When triclinic PtSi3P2 (space group P1) is calculated with HSE06 with spin-orbit coupling where it matters, averaged at 300 K, over all directions, the average hole effective mass (HSE06) is 0.38 m0.